the reaction TiF4* → TiF3* + F* on Si/Ti-terminated Ti5Si3(0001) | rev-vdW-DF2 (remark: this method puts whole depositions too far uphill; the program warned about an electronic state) | reaction energy with each species adsorbed separately: -1.25 eV
the reactant complex of the gas-phase ligand exchange NbCp(CO)4 + AlH3 → NbH(CO)4 + AlH2Cp, singlet | ωB97M-V//ωB97X-D3(BJ) (remark: not checked against measurements) | ΔH(298 K) relative to separated reactants: -37.1 kJ/mol
the aqueous conversion of [Ge(C7H5O3)(OH)3(H2O)] (trigonal bipyramidal, singlet, ligand bound by 1 carboxyl O, protonated at phenolic O) to [Ge(C7H5O3)(OH)3] (tetrahedral, singlet, ligand bound by 1 carboxyl O, protonated at phenolic O), balanced by liquid water; ligand, in any protonation state: salicylate | ωB97M-V/SMD//B3LYP-D4 with no outer waters (remark: not checked against measurements) | standard free energy change ΔG° at 25 °C: -17.4 kJ/mol
amorphous gallium-zinc oxide (1:1 Ga:Zn), O atom (bonded to 2 Ga and 1 Zn; 2.91 Å from the defect) at an O vacancy (charge 0; the missing O was bonded to 1 Ga and 2 Zn; nearest metals Ga at 1.5 Å, Zn at 1.8 Å, Zn at 2.1 Å, Ga at 2.8 Å and Ga at 3.3 Å) | LAK on r2SCAN geometries (remark: such values missed their lab check; a learned potential made the glass; the sign means little, as η is near 1) | electric quadrupole coupling constant C_Q of the O-17 nucleus: 4.04 MHz
hexagonal GaN, aluminum–magnesium defect pair (Al_Ga–Mg_Ga), charge -1, atom: Mg with 4 N at 2.03 to 2.04 Å, part of the defect | PBEsol ΔSCF on r2SCAN geometries (remark: such values missed their lab check, which had only other elements; the frozen core may make Mg's shifts 10 to 20% too large) | Mg 2p core-level binding energy shift relative to substitutional Mg on the Ga site in charge state -1: 0.05 eV
c-BN:Se (F-43m) with Se_N on 3.12% of N sites, 2.7×10²¹ cm⁻³, periodic array of neutral dopants, at the undoped r2SCAN lattice, no spin-orbit coupling | r2SCAN meta-GGA (remark: the same calculation in HSE06 missed its lab check) | optical effective mass of the undoped host in the rigid-band approximation at the same electron concentration: 0.442 m₀ | unscreened plasma energy Ep for an equal density of conduction electrons in the frozen band structure of the undoped crystal: 2.88 eV
HfO4Zr (space group Pc), tungsten–hydrogen defect pair (W_Hf–H_i), polar orthorhombic phase, Hf and Zr in alternate (001) planes, charge -1, C1 symmetry, local vibrational mode: the 2nd highest of 3 | PBEsol at r2SCAN's lattice | vibrational frequency in the harmonic approximation: 1408 cm⁻¹
surface obtained by adding 4.6 Br atoms per nm² to bare Cu(111), recoil ejection of CuBr from the surface, kick along the outward normal to the group CuBr as a whole with ligands that it shared with its neighbours, which has 9 Cu-Cu and 2 Br-Cu bonds to the surface and whose Cu lies 2.02 Å below the highest atom, 0.66 nm² cell at 0 K, one trajectory after a recoil of 5.127 eV | r2SCAN molecular dynamics | normal translational energy of CuBr at t = 22.05 fs: 4.48 eV | normal translational energy of CuBr at t = 43.8 fs: 3.67 eV | normal translational energy of CuBr at t = 66.62 fs: 2.85 eV | normal translational energy of CuBr at t = 93.24 fs: 2.05 eV | normal translational energy of CuBr at t = 128.9 fs: 1.27 eV | normal translational energy of CuBr at t = 168.9 fs: 0.70 eV
(111)-oriented polar orthorhombic HfO2 (space group Pca2_1) between short-circuited (0001)-oriented ruthenium electrodes, 6 cation planes thick, hcp Ru strained to fit the film, abrupt single-domain model, polarization counted from cubic fluorite, with 1/2 H added for each outermost cation at its top interface, polarized away from the top interface, planes counted from the interface that the polarization points away from | r2SCAN+rVV10 (remark: not checked against measurements) | local cation–anion polar displacement normal to the interface at cation plane 1: 0.17 Å | local cation–anion polar displacement normal to the interface at cation plane 2: 0.18 Å | local cation–anion polar displacement normal to the interface at cation plane 3: 0.17 Å | local cation–anion polar displacement normal to the interface at cation plane 4: 0.17 Å | local cation–anion polar displacement normal to the interface at cation plane 5: 0.17 Å | local cation–anion polar displacement normal to the interface at cation plane 6: 0.22 Å
α-cristobalite SiO2(101) slab bearing 4.9 single silanols (≡Si-OH) per square nanometer of surface, band of the torsion of OH bonded to Si (mixed with the bend of OH bonded to Hf; the lower in wavenumber of 2 such; one mode per cell) at the reacting site before the step O-Hf(C5H5)(OH)2* + H2O → O-Hf(OH)3* + CpH (earlier: HfCp(NMe2)3 binds at O-H and loses NMe2 as HNMe2, then H2O replaces the grafted group's NMe2 with OH, releasing HNMe2 (twice)), 1.6 nm² cell | DFT (PBEsol) (remark: such values missed their lab check in r2SCAN+rVV10; less sure, as it couples to atoms that were held) | vibrational frequency in the harmonic approximation: 802 cm⁻¹
Ge(100) 2×1 with both atoms of every dimer bearing one I, etch step (*Ge)2(*GeI)GeI + Br(g) → (*Ge)2GeIBr + *GeI• (Br• breaking the Ge-Ge dimer bond), 1.28 nm² cell | r2SCAN+rVV10 (remark: this method missed its lab check on barriers; a ligand bridges two atoms, which the equation doesn't show; its electronic state is in doubt; semilocal DFT tends to lower or remove radicals' barriers; the etchant has already bound at the start; the saddle may be that of another motion) | maximum energy climb along the reaction path, from any state to a later one: 0.28 eV
bixbyite In2O3 (space group Ia-3), Ir on In's site, on the In site with 6 O neighbours at a mean 2.18 Å, net spin 1 μB at charge +1 and 0 μB at charge 0 | HSE06 hybrid DFT (remark: such values missed their lab check) | relaxation energy in charge state +1, from the equilibrium geometry of charge state 0: 0.70 eV | mean number of phonons emitted (Huang–Rhys factor) on relaxing in charge state +1 from the charge 0 geometry: 13 | effective vibrational energy ħΩ of the charge +1 state along the +1/0 configuration coordinate: 48 meV | relaxation energy in charge state 0, from the equilibrium geometry of charge state +1: 0.71 eV | mean number of phonons emitted (Huang–Rhys factor) on relaxing in charge state 0 from the charge +1 geometry: 14 | effective vibrational energy ħΩ of the charge 0 state along the +1/0 configuration coordinate: 46 meV
amorphous In-Ga-Zn oxide (In:Ga:Zn = 2:1:3), O atom (bonded to 2 In and 2 Ga at 2.03 to 2.25 Å), defect-free, quenched sample 4 | r2SCAN meta-GGA (remark: such values missed their lab check; a learned potential made the glass) | electric quadrupole coupling constant C_Q of the O-17 nucleus: 3.35 MHz | asymmetry ηQ of the quadrupole coupling tensor: 0.32
AsGa (space group F-43m), As_Ga at the Ga core of the Lomer edge dislocation, Burgers vector 1/2⟨110⟩, line along ⟨110⟩, glide plane (001), core structure: 5/7 ring, one defect per 16.0 Å of line | dielectric-dependent r2SCAN hybrid on r2SCAN geometries (remark: the same calculation in r2SCAN missed its lab check in Si; includes the potential of a charged line, which depends on the cell; the crystal between the cell's cores is strongly sheared) | binding energy of the defect to the dislocation, positive for attraction, Fermi level 47% of the way from VBM to CBM, charge state +2 at the core vs +1 in the bulk: 1.96 eV
As2Se3 (amorphous), reaction As-As + HF → As-F + H-As of one molecule with one As-As bond, at one 2.51 Å bond picked as typical, with the attacked As bonded to 2 Se and 1 As, and the leaving As to 2 Se and 1 As at angles of 94° and 101° to the bond | transition-state theory on r2SCAN+rVV10 (remark: not checked against measurements; a learned potential made the glass; the highest of 3 saddles; a higher saddle may lie on the way; no tunnelling or back reaction) | log10 of the frequency factor in s⁻¹ at 900 °C, zero-point term included: 12.6
amorphous indium-zinc oxide (1:5 In:Zn), Zn atom (bonded to 4 O; 3.23 Å from the defect) at an O vacancy holding one H (charge -1; as H on metal; the missing O was bonded to 2 In and 1 Zn; nearest metals In at 1.7 Å, Zn at 1.8 Å, In at 2.6 Å, Zn at 2.8 Å and In at 3.0 Å) | LAK on r2SCAN geometries (remark: such values missed their lab check; a learned potential made the glass; it may ionize in a larger cell; metals trap two of the electrons, and in HSE06 such forms are almost never as stable as charge +1) | ⁶⁷Zn quadrupolar coupling constant C_Q: -22.1 MHz
uncovered (111) face of rhodium, adsorbed product of the step OMe* → H2C=O* + H* (earlier: OMe is adsorbed alone), coverage 1.01 per nm² | r2SCAN on r2SCAN+rVV10 geometries (remark: the product may have lower forms) | work function after adsorption: 4.97 eV
monoclinic O2Zr, gallium–fluorine defect pair (Ga_Zr–F_i), charge 0, on the O site with 3 Zr at 2.05 to 2.16 Å, atom: F with 2 Zr at 2.15 to 2.19 Å, 7 O at 2.40 to 2.79 Å and 1 Ga at 2.52 Å, part of the defect | HSE06 ΔSCF on r2SCAN geometries (remark: such values missed their lab check, which had only other elements) | F 1s core-level binding energy shift relative to substitutional F on the O site in charge state +1: -1.31 eV
ZrSSe stacked AbC CaB on a SnS2 layer, its Se side down and S side up (Se-Zr-S), sites lettered from the bottom, anions in capitals, strained to a common lattice | optB86b-vdW (remark: not checked against measurements; sensitive to the choice of valence shells) | E − E(AbC AbC): 90.09 meV per unit cell | interlayer gap Δz between the interfacial atomic planes: 3.632 Å
uncovered (110) face of molybdenum, band of the symmetric Mo-C stretch of CH bonded to two C and two Mo (mixed with the Mo-C stretch of CH bonded to two C and Mo; skeletal bend at CH bonded to two C and two Mo; one mode per cell) at the reacting site before the step C5H5* → C5H4* + H* (earlier: Cp is adsorbed alone), 1.1 nm² cell | r2SCAN+rVV10 | mean bond length ⟨r⟩ of the stretching bonds: 2.372 Å | longitudinal Cartesian force constant between the bonded atoms: 2.6 eV/Å² | assigned motion's contribution to the vibrational band: 33 %
a-InGaZnO (In:Ga:Zn = 1:3:6), O atom (bonded to 1 Ga and 2 Zn; 2.86 Å from the defect) at an O vacancy holding one H (charge +1; as H on metal; the missing O was bonded to 1 Ga and 2 Zn; nearest metals Zn at 1.8 Å, Ga at 1.8 Å, Ga at 2.8 Å, Zn at 2.9 Å and Zn at 3.4 Å) | r2SCAN meta-GGA (remark: not checked against measurements; a learned potential made the glass; without the cell's charged background, about 0.2 eV higher per unit of positive charge; with the core hole its sign may differ) | O 1s binding energy shift without final-state effects, relative to the O average in the defect-free film: -0.26 eV | change in the atom's initial-state O 1s binding energy on introducing the defect: 0.09 eV
aqueous conversion of [NiF4(H2O)2]⁻ (octahedral, doublet) to [NiF4(H2O)]⁻ (trigonal bipyramidal, quartet), balanced by liquid water | r2SCAN-D4/SMD//B3LYP-D4 with no outer waters (remark: not checked against measurements) | standard free energy change ΔG° at 25 °C: 25.3 kJ/mol
dipolar dissociation (DD) channel e⁻ + MoCl5(NiPr2) → Cl⁻ + [MoCl4(NiPr2)]⁺ + e⁻ (gas phase) | r2SCAN-D4//ωB97X-D3(BJ) (remark: not checked against measurements) | thermodynamic threshold (T = 0 K): 5.45 eV
monoclinic HfO2 (space group P21/c), nitrogen–lithium defect pair (N_O–Li_i), charge +1, spin 1/2, on the O site with 3 Hf at a mean 2.08 Å, about C1 symmetry, nucleus: N with 1 Li at 2.11 Å and 3 Hf at 2.14 to 2.22 Å, part of the defect and with the most spin | HSE06 hybrid DFT (remark: this charge is never the stable one) | smallest-magnitude principal value of the ¹⁴N hyperfine tensor: -17.7 MHz | intermediate-magnitude principal value of the ¹⁴N hyperfine tensor: -18.2 MHz | ¹⁴N HFC tensor principal value of greatest magnitude: 92.3 MHz | core-polarization correction to the ¹⁴N Fermi-contact hyperfine coupling: -36.6 MHz